DFT results

With r2SCAN, we obtain for Ta at the Σ9 symmetric tilt boundary with GB plane (221) and tilt axis [1-10] in bcc Mo (substitutional at a Mo site 3.2 Å from the GB plane, one solute per 0.89 nm²) (remark: this method missed its lab check) a solute segregation energy, referenced to a substitutional site in bulk Mo (negative values favour segregation) of 0.04 eV.
Calculations on S at the Mo/TiN coincidence phase boundary, (110) plane of Mo against the Ti-terminated (111) plane of TiN (energetically preferred interstitial site, solute coverage of one atom per 0.98 nm², surface unit cells matched 14:13, relative rotation 0.8°, 0.2% and -2.7% strain on TiN) with r2SCAN (remark: not checked against measurements; an idealized interface, with no sites tried inside the TiN) yield a solute segregation energy, referenced to a substitutional site in bulk Mo (negative values favour segregation) of -1.47 eV.